{"formula": "Y2Mg3Ru2", "sg": "C2/m", "xc": "r2SCAN", "elastic constant (C46) [GPa]": -6.5}
{"formula": "Ba3Zn2Ga4", "sg": "P-6m2", "xc": "r2SCAN", "elastic constant (C11) [GPa]": 73.4, "elastic constant (C12) [GPa]": 31.0, "elastic constant (C13) [GPa]": 18.3, "elastic constant (C33) [GPa]": 68.5, "elastic constant (C44) [GPa]": 15.7}
{"formula": "Hf3Pd4In", "sg": "P4/mmm", "xc": "r2SCAN", "elastic constant (C11) [GPa]": 220, "elastic constant (C12) [GPa]": 106, "elastic constant (C13) [GPa]": 136, "elastic constant (C33) [GPa]": 159, "elastic constant (C44) [GPa]": 44.8, "elastic constant (C66) [GPa]": 13.7}
{"formula": "Ca3WO6", "sg": "P2_1/c", "xc": "r2SCAN", "elastic constant (C44) [GPa]": 74.2, "elastic constant (C55) [GPa]": 62.4, "elastic constant (C66) [GPa]": 72.9, "elastic constant (C15) [GPa]": -0.4, "elastic constant (C25) [GPa]": -16.4, "elastic constant (C35) [GPa]": 20.3}
{"formula": "Sc2CoPt", "sg": "P4/mmm", "xc": "r2SCAN", "elastic constant (C11) [GPa]": 197, "elastic constant (C12) [GPa]": 95.3, "elastic constant (C13) [GPa]": 85.7, "elastic constant (C33) [GPa]": 206, "elastic constant (C44) [GPa]": 63.4, "elastic constant (C66) [GPa]": 67.1}
{"formula": "MnCr2HfS6", "sg": "R3", "xc": "r2SCAN", "elastic constant (C11) [GPa]": 144, "elastic constant (C12) [GPa]": 54.9, "elastic constant (C13) [GPa]": 62.7, "elastic constant (C33) [GPa]": 142, "elastic constant (C44) [GPa]": 54.6, "elastic constant (C14) [GPa]": -10.4}
{"formula": "Pt9ZnIn2", "sg": "P4/mmm", "xc": "r2SCAN", "elastic constant (C11) [GPa]": 289, "elastic constant (C12) [GPa]": 194, "elastic constant (C13) [GPa]": 192, "elastic constant (C33) [GPa]": 287, "elastic constant (C44) [GPa]": 89.3, "elastic constant (C66) [GPa]": 91.1}
{"formula": "SrAgScSe3", "sg": "P2_1/m", "xc": "r2SCAN", "elastic constant (C44) [GPa]": 28.5, "elastic constant (C55) [GPa]": 22.3, "elastic constant (C66) [GPa]": 38.5, "elastic constant (C15) [GPa]": -9.5, "elastic constant (C25) [GPa]": 1.7, "elastic constant (C35) [GPa]": 4.4}
{"formula": "LaRuPdGe2", "sg": "I-4m2", "xc": "r2SCAN", "elastic constant (C11) [GPa]": 204, "elastic constant (C12) [GPa]": 90.2, "elastic constant (C13) [GPa]": 88.5, "elastic constant (C33) [GPa]": 153, "elastic constant (C44) [GPa]": 76.8, "elastic constant (C66) [GPa]": 91.7}
{"formula": "Ni8Bi8SI", "sg": "P4", "xc": "r2SCAN", "remark": "elastically unstable", "elastic constant (C16) [GPa]": -0.4}
{"formula": "LaY2MgO", "sg": "P4/mmm", "xc": "r2SCAN", "elastic constant (C11) [GPa]": 103, "elastic constant (C12) [GPa]": 56.9, "elastic constant (C13) [GPa]": 34.9, "elastic constant (C33) [GPa]": 127, "elastic constant (C44) [GPa]": 42.5, "elastic constant (C66) [GPa]": 51.7}
{"formula": "Ba4AgAu3", "sg": "Pmm2", "xc": "r2SCAN", "elastic constant (C11) [GPa]": 46.0, "elastic constant (C12) [GPa]": 28.9, "elastic constant (C13) [GPa]": 18.7, "elastic constant (C22) [GPa]": 45.1, "elastic constant (C23) [GPa]": 24.5, "elastic constant (C33) [GPa]": 41.7}
{"formula": "Sr2ZnSbP", "sg": "Cmc2_1", "xc": "r²SCAN+rVV10", "elastic constant (C44) [GPa]": 25.4, "elastic constant (C55) [GPa]": 26.8, "elastic constant (C66) [GPa]": 31.4}
{"formula": "Y2Cu2Ag", "sg": "Cmmm", "xc": "r2SCAN", "elastic constant (C44) [GPa]": 17.8, "elastic constant (C55) [GPa]": 28.3, "elastic constant (C66) [GPa]": 23.1}
{"formula": "Nd2BC", "sg": "C2/m", "xc": "r²SCAN+rVV10", "elastic constant (C44) [GPa]": 36.2, "elastic constant (C55) [GPa]": 22.3, "elastic constant (C66) [GPa]": 9.2, "elastic constant (C15) [GPa]": -4.1, "elastic constant (C25) [GPa]": -0.8, "elastic constant (C35) [GPa]": 8.6}
{"formula": "ordered FeTe0.25Se0.75", "sg": "Amm2", "xc": "r²SCAN+rVV10", "elastic constant (C44) [GPa]": 12.9, "elastic constant (C55) [GPa]": 13.0, "elastic constant (C66) [GPa]": 37.5}
{"formula": "Hf3PdAu2Al3", "sg": "P-62m", "xc": "r2SCAN", "elastic constant (C11) [GPa]": 241, "elastic constant (C12) [GPa]": 102, "elastic constant (C13) [GPa]": 119, "elastic constant (C33) [GPa]": 240, "elastic constant (C44) [GPa]": 100}
{"formula": "RuPO4", "sg": "Cmcm", "xc": "r2SCAN", "elastic constant (C11) [GPa]": 335, "elastic constant (C12) [GPa]": 99.5, "elastic constant (C13) [GPa]": 139, "elastic constant (C22) [GPa]": 159, "elastic constant (C23) [GPa]": 70.8, "elastic constant (C33) [GPa]": 211}
{"formula": "C5H12AlN", "sg": "P2_1/c", "xc": "r²SCAN+rVV10", "elastic constant (C44) [GPa]": 5.0, "elastic constant (C55) [GPa]": 6.4, "elastic constant (C66) [GPa]": 3.7, "elastic constant (C15) [GPa]": -3.4, "elastic constant (C25) [GPa]": -0.6, "elastic constant (C35) [GPa]": -3.0}
{"formula": "IrPdGe2", "sg": "Pmc2_1", "xc": "r2SCAN", "elastic constant (C44) [GPa]": 94.4, "elastic constant (C55) [GPa]": 89.5, "elastic constant (C66) [GPa]": 75.8}
{"formula": "Sc4O5", "sg": "I4/m", "xc": "r2SCAN", "elastic constant (C11) [GPa]": 320, "elastic constant (C12) [GPa]": 83.5, "elastic constant (C13) [GPa]": 91.6, "elastic constant (C33) [GPa]": 366, "elastic constant (C44) [GPa]": 86.7, "elastic constant (C66) [GPa]": 109}
{"formula": "Re3P4", "sg": "C2/m", "xc": "r2SCAN", "elastic constant (C11) [GPa]": 379, "elastic constant (C12) [GPa]": 112, "elastic constant (C13) [GPa]": 100, "elastic constant (C22) [GPa]": 307, "elastic constant (C23) [GPa]": 113, "elastic constant (C33) [GPa]": 426}
{"formula": "LaYCo", "sg": "Cm", "xc": "r2SCAN", "elastic constant (C46) [GPa]": -0.2}
{"formula": "Sr2RuIrO6", "sg": "R-3", "xc": "r2SCAN", "elastic constant (C15) [GPa]": -0.1}